Computed values

r2SCAN+rVV10 gives Sr2Ni6Sn (C2/m) an energy of formation of 0.02 eV/atom.

vdW-DF-C09 gives a (110) slab of CaYAuAg (F-43m) (10.1 Å thick layer) (remark: doubtful: it includes the strain energy of another functional's geometry) a surface energy of 1.20 J/m2.

r²SCAN gives Ir2Co (I4/mmm) a volume of 13.2 Å³/atom.

r2SCAN+rVV10 gives Fe$_{\mathrm{Ni}}$ in Sc$_2$Ni (Fd-3m) (site fraction 1/8) a substitution energy of 1.45 eV.

SevenNet-l3i5 (machine-learned potential) predicts that the (100) surface of CoGe (Pnma) (10.7 Å film) has a surface energy of 1.71 J/m2.

HSE predicts that NiCu$_4$ (I4/m) has a density of states within about 0.2 eV of the Fermi level of 0.282 states/eV per atom.

HSE predicts that the (110) surface of BeZnSe2 (Pmn21) (10.2 Å film) has an ionization energy of 5.88 eV.

HSE predicts that F substituting for O (site 1 of 3) in Ca2Co3O8 (C2/m) (1 in 16) has a substitution energy of -1.94 eV.